{"formula": "Sn4GeSe5", "sg": "I4", "xc": "DFT (PBEsol)", "remark": "without LO-TO splitting", "highest zone-center phonon [cm-1]": 137}